Simulation summary

## alpha-tristrontium phosphate
r2SCAN results
closest P–O contact distance: 1.53 Å
closest Sr–O contact distance: 2.44 Å